DFT results

1. Mn3Ga, (10-10) film, about 9 Å thick, with Al for the outermost Ga: PBEsol+DMFT calculated electronic band gap 0.00 eV
2. tetragonal Au4 Fe1 (No. 139): PBEsol+DMFT calculated electronic band gap 0.00 eV
3. VMo4 (C2/m), (010) surface, 8.7 Å film: HSEsol+SOC calculated electronic band gap 0.00 eV
4. orthorhombic HfO2 (hafnium dioxide) (No. 31), (100) surface plane, 8.5 Å film: HSE06 (remark: doubtful: two programs disagree under PBEsol) calculated electronic band gap 4.46 eV; vs measured: bulk HfO2 (phase not stated): band gap 5.5 eV